{"compound": "monoclinic Mg6AlB3S12", "space_group": "Pm", "method": "DFT (PBE)", "average distance from B to its 3 nearest neighbors [Å]": 1.842, "average distance from Al to its 3 nearest neighbors [Å]": 2.221}